Formula  Case  Theory  Remark  Initial-state ΔBE(C 1s) vs. defect-free crystal (single atom at r = 1.5 Å from defect center) [eV]  Average change in carbon 1s binding energy from its perfect-crystal value for 2 atoms 2.1 Å from the defect center (initial-state approximation) [eV]  Average change in carbon 1s binding energy from its perfect-crystal value for 2 atoms 2.4 Å from the defect center (initial-state approximation) [eV]  Initial-state ΔBE(Si 2p) vs. defect-free crystal (single atom at r = 2.4 Å from defect center) [eV]  Initial-state ΔBE(Si 2p) vs. defect-free crystal (single atom at r = 2.5 Å from defect center) [eV]  Initial-state ΔBE(C 1s) vs. defect-free crystal (single atom at r = 3.0 Å from defect center) [eV]
4H-SiC  boron–boron defect pair (B_Si–B_Si), 4H structure, charge state 0, at the silicon site coordinated by 4 carbon atoms at 1.89 to 1.90 Å  r2SCAN  such values missed their lab check  1.47  0.20  -0.07  -0.08  0.09  0.31